First-principles data

When aniline adsorbed on chlorinated monoclinic HfO2(-111), with 2.3 terminal Cl and 6.9 bridging Cl per nm² (molecular adsorption, coverage 0.76 nm⁻²) is calculated with RPA@PBEsol//r2SCAN+rVV10 (remark: not checked against measurements), the adsorption energy (negative if bound) is -0.56 eV.

When V(NMe2)4 adsorbed on α-cristobalite SiO2(101) with 4.9 single silanols per nm² (molecular adsorption, coverage 0.61 nm⁻²) is calculated with ωB97M-V//r2SCAN+rVV10 (remark: the same calculation in r2SCAN+rVV10 missed its lab check; at best metastable, as a reacted form is lower in r2SCAN+rVV10), the adsorption energy (negative if bound) is -0.93 eV.

We ran r2SCAN+rVV10//rev-vdW-DF2 on H₂(ads) on Mo(110) precovered with cyclopentadienyl (Cp) groups at 2.3 per nm² (surface cell area 1.75 nm²) (remark: the same calculation in rev-vdW-DF2 missed its lab check on clean surfaces; an adsorbed state may be short-lived) and found that its adsorption energy (negative if bound) is -0.52 eV.

When HNMe2 adsorbed on Si(100)-(2×1), with one H on each dimer atom (molecular adsorption, coverage 0.85 nm⁻²) is calculated with RPA+rSE@PBEsol//r2SCAN+rVV10 (remark: not checked against measurements), the adsorption energy (negative if bound) is -0.33 eV.

When adsorbed CH₂NH on Co/Si-terminated CoSi(100) is calculated with RPBE//rev-vdW-DF2 (remark: the same calculation in rev-vdW-DF2 missed its lab check), the adsorption energy (negative if bound) is -1.23 eV and the formation energy (against CH4(g), NH3(g) and H2(g)) is 1.23 eV.

When iPrOH adsorbed on fluorinated β-Ga2O3(010), with 2.9 terminal F and 8.7 bridging F per nm² (molecular adsorption, coverage 0.73 nm⁻²) is calculated with HSE06-D3//r2SCAN+rVV10 (remark: not checked against measurements; the surface is metastable, as it has a lower form; a bond of the surface opens), the adsorption energy (negative if bound) is -1.89 eV.

We ran HSE06-D3//r2SCAN+rVV10 on atomic O adsorbed on hydroxylated α-Al2O3(1-102), with 4.1 terminal OH and 4.1 bridging OH per nm² (coverage of 0.82 nm⁻²) (remark: not checked against measurements; a bond of the surface opens) and found that its adsorption energy (negative if bound) is -2.31 eV and its adsorption energy (against half a free O2 molecule) is 0.40 eV.

When Co(0001) with adsorbed CH₃NC(CH₃)NCH₂ is calculated with r2SCAN+rVV10//rev-vdW-DF2 (remark: the same calculation in rev-vdW-DF2 missed its lab check), the adsorption energy (negative if bound) is -2.63 eV and the formation energy (against CH4(g), NH3(g) and H2(g)) is 4.29 eV.